Calculated properties

According to DFT-r2SCAN, SrN [C2/m] has a calculated band gap of 0.57 eV.